With LDA, we obtain for MnRhCl6 [C2] (remark: doubtful: it includes the strain energy of another functional's geometry) an E_f of -0.94 eV/atom.
Calculations on LaPt2PdSi2 [P-3m1] with r2SCAN yield an E_f of -1.02 eV/atom.
With MS0, we obtain for BaInAgSSe2 [Cmcm] (remark: doubtful: it includes the strain energy of another functional's geometry) an E_f of -0.97 eV/atom.
With PET-OMat-S (machine-learned potential), we obtain for IrCo4 [I4/m] an E_f of 0.04 eV/atom.